Calculated properties

| formula | symmetry | case | theory | remark | E(antiparallel) − E(this state) [eV] |
|---|---|---|---|---|---|
| AlRu | Pm3̄m, #221 | substitutional Mn-Mn pair on Al sites, CsCl type, 108-site supercell, r = 5.18 Å (lattice-site distance 5.17 Å), 1 common host neighbour, ferromagnetic configuration | r2SCAN meta-GGA | not checked against measurements | 0.047 |